We ran HSE06 hybrid DFT on an Al vacancy near the heterointerface of Al0.5Ga0.5N grown pseudomorphically on GaN(0001) (6.0 Å into the Al0.5Ga0.5N from interface 2, the N face, (000-1), of GaN against Al0.5Ga0.5N, at a site bonded to 4 N) (remark: one site in one model; this method missed its lab check) and found that its A_iso(14N) of the atom with the highest spin population, q = -1 is 17.2 MHz.
When an O vacancy whose neighbors include 2 N in place of 2 O, near the interface of a-HfO2 on a-SiO2 (0.3 Å into the amorphous HfO2 from interface 1) is calculated with HSE06 hybrid DFT (remark: one site in one model; involves a charge at which two N have bonded as N2 or its anion; this method missed its lab check), the A_iso(14N) of the atom with the highest spin population, q = +3 is 18.0 MHz.